Computed values

compound  symmetry  case  theory  remark  result
orthorhombic SnNi2Sb  Pmmn, no. 59  Cd-for-Sb substitution, sublattice concentration 1/8  WC  doubtful: it includes the strain energy of another functional's geometry  substitution energy 0.7 eV
orthorhombic barium titanate (BaTiO3)  C2221, no. 20  Ca-for-Ba substitution (site 1 of 2), sublattice concentration 1/6  DFT-HSE06  doubtful: it includes the strain energy of another functional's geometry  substitution energy 0.5 eV
(10-10) hexagonal AlCu2Ca surface  P63/mmc, no. 194  7.3 Å thin film  DFT (LDA)  doubtful: it includes the strain energy of another functional's geometry  surface energy 1.7 J/m2
tetragonal GaCu2AuTe4  I-42m, no. 121  -  DFT (LDA)  -  density of states within about 0.4 eV of the Fermi level 0.532 states/eV per atom
rhombohedral SnGe3PbC5  R3m, no. 160  -  SG4  doubtful: it includes the strain energy of another functional's geometry  formation energy 0.8 eV/atom
orthorhombic Pt2GeSn  Pmmn, no. 59  -  optB86b-vdW  -  density of states within about 0.4 eV of the Fermi level 0.402 states/eV per atom
SnGe3Se3Te  Cm  (010) surface, 10.1 Å film  rSCAN  -  ionization potential 5.0 eV
(110) monoclinic Ir4La8Ba surface  C2/m, no. 12  8.2 Å thin film  MACE-MPA-0 (machine-learned potential)  -  surface energy 0.6 J/m2
tetragonal Al2Au2Sr  P4/nmm, no. 129  neutral Sr vacancy, 40-atom supercell  DFT-r2SCAN  -  density of states within about 0.4 eV of the Fermi level 0.463 states/eV per atom
Sc3MnC3  Cmcm  (001) surface, 11.7 Å film  DFT-r2SCAN  -  work function 3.6 eV
L12 Ni3Pt  -  Cu-for-Ni substitution, sublattice concentration 1/24  r2SCAN+rVV10  doubtful: it includes the strain energy of another functional's geometry  substitution energy 0.1 eV
trigonal In3Rh2Hf3  P31m, no. 157  neutral antisite Hf on the Rh sublattice, 48-atom supercell, referenced to the pure elements  r2SCAN-L  doubtful: it includes the strain energy of another functional's geometry  formation energy 3.7 eV
monoclinic AgCo4Nb2Ti  C2/m, no. 12  -  DFT (LDA)  -  density of states within about 0.4 eV of the Fermi level 1.016 states/eV per atom; spin polarisation near the Fermi level 4.19 %; largest spin moment on one atom 0.483 μB
ScAu4Zn3  P4/mmm  neutral Sc-on-Zn antisite (site 1 of 3), 32-atom cell, from the pure elements  DFT-PBEsol  -  formation energy -0.3 eV
orthorhombic W3NbS2Se6  Imm2, no. 44  neutral Se vacancy (site 3 of 3), 24-atom supercell  rVV10  -  density of states within about 0.4 eV of the Fermi level 0.431 states/eV per atom
RbH4VO2F4  C2/c  neutral H vacancy (site 2 of 2), 24-atom cell, from the pure elements  r2SCAN+D3(BJ)  -  formation energy 1.2 eV